crystal	space group	method	remark	E_form [eV per atom]
monoclinic Pt4Rh3Ru2	C2/m	r²SCAN+SOC	doubtful: it includes the strain energy of another functional's geometry	-0.03